First-principles data

SevenNet-0+D3(BJ) (machine-learned potential) gives Sn substituting for Li in ilmenite-type LiNbO3 [R-3] (1 in 8) a substitution energy of 2.8 eV.